formula  symmetry  system  method  remark  result
ordered Zr1.5Hf0.5N  Amm2  -  MS-PBEl  -  density of states within about 0.2 eV of the Fermi level 0.457 states/eV per atom
SrMgZnGa2  I-4m2  pressurized to 2 GPa  r²SCAN  -  lowest optical phonon at the zone centre (negative if imaginary) 99.38 cm⁻¹
PtAgBi2  P-3m1  -  r²SCAN  -  theoretical band gap 0.00 eV
ZrVNb2N4  Pmm2  on the lattice of ZrTaNb2N4  r²SCAN  -  phonon-limited resistivity at 300 K 78.4 μΩ cm
LiCd2InS4  I-42m  -  HISS  -  theoretical band gap 3.24 eV
ordered HgSe0.5Te0.5  R3m  ε_biax = +1.5% in the (11-20) plane  PET-OMat-S (machine-learned potential)  without LO-TO splitting  highest zone-center phonon frequency 151 cm-1
Bi4Se4Br3Cl  Cm  -  PET-MAD-S 1.6+D3(BJ) (machine-learned potential)  -  shear modulus (Hill average) 12.68 GPa; Young's modulus (Hill average) 32.04 GPa; Poisson's ratio (Hill average) 0.263
CdSbS2Br  C2/m  -  r²SCAN  -  highest zone-centre vibration of the computed cell 324.8 cm⁻¹
Fr2KH3  I4/mmm  -  GGA-PBEsol  -  elastic constant C13 2.44 GPa; elastic constant C33 27.94 GPa; elastic constant C44 6.60 GPa; Poisson's ratio (Hill average) 0.177; longitudinal speed of sound in a polycrystal 2.146 km/s; transverse speed of sound in a polycrystal 1.344 km/s
argon  Pm-3n  pressurized to 3 GPa  vdW-DF2  -  volume 28.4 Å³/atom
Eu2O2Se  P-3m1  [11-20] axis strained uniaxially by -2%  HSE  doubtful  theoretical band gap 0.84 eV
CeAgGe  P63mc  -  PBEsol+SOC  -  net magnetic moment 0.31 μB/atom
Ti3S4Te2  P-3m1  -  r2SCAN+rVV10  -  elastic constant C33 40.26 GPa; elastic constant C44 11.74 GPa; Poisson's ratio (Hill average) 0.234
Re2FeSn3  Cmmm  -  HSE  -  net magnetic moment 0.62 μB/atom
LaTeCl  Pmmn  -  B3PW91  -  theoretical band gap 3.09 eV
Ag2SnBr6  R-3  pressurized to 4 GPa  vdW-DF3-opt1  -  volume 24.4 Å³/atom